DFT results

With SevenNet-l3i5 (machine-learned potential), we obtain for MgCo2P2 (space group I4/mmm) a Voigt–Reuss–Hill shear modulus of 47.53 GPa, a Young's modulus E in the Hill approximation of 129.3 GPa, a single-crystal elastic constant C11 of 217.6 GPa, a single-crystal elastic constant C12 of 102.3 GPa, a single-crystal elastic constant C13 of 118.5 GPa and a single-crystal elastic constant C33 of 290.4 GPa. With PET-OMAD-S (machine-learned potential), we obtain for LaV<sub>2</sub>Si<sub>2</sub>C (space group P4/mmm) a Voigt–Reuss–Hill shear modulus of 90.12 GPa, a Young's modulus E in the Hill approximation of 223.4 GPa, a single-crystal elastic constant C11 of 291.6 GPa, a single-crystal elastic constant C12 of 91.04 GPa, a single-crystal elastic constant C13 of 73.42 GPa and a single-crystal elastic constant C33 of 237.3 GPa.